Simulation summary

| Crystal | Space group | Method | Result |
|---|---|---|---|
| Cs2ZnO2 | P21/c | r2SCAN meta-GGA | m_h* at 7° from [101̄] 10 m₀; m_h* at 23° from [101] 16 m₀; b-axis hole effective mass 26 m₀ |
| C₇H₁₁ClN₂OS | C2, monoclinic | r2SCAN+rVV10 | m_h* at 7° from [101̄] 11 m₀; b-axis hole effective mass 17 m₀; m* of holes at 27° from the normal to (001) 25 m₀ |